[r²SCAN] cubic Fe₂CrAl (Fm-3m): interband ε2 (0.5 eV) = 67, interband ε2 (0.75 eV) = 53, interband ε2 (1 eV) = 34, interband ε2 (1.25 eV) = 32, interband ε2 (1.5 eV) = 30, interband ε2 (2 eV) = 26